crystal	symmetry	system	method	result
Fe<sub>2</sub>BaS<sub>4</sub>	P6<sub>3</sub>22, no. 182	-	DFT-PBEsol	volume per atom 24.6 Å^3/atom
CdZn3Te4	P3m1	-1.2% biaxial strain in the (0001) plane	DFT-PBEsol	lowest optical phonon frequency at Γ (imaginary shown as negative) 26.91 1/cm